Calculated properties

| Compound | Symmetry | Theory | Heat of formation [eV per atom] |
|---|---|---|---|
| LiAsF6 | R-3, No. 148 | HSE | -2.50 |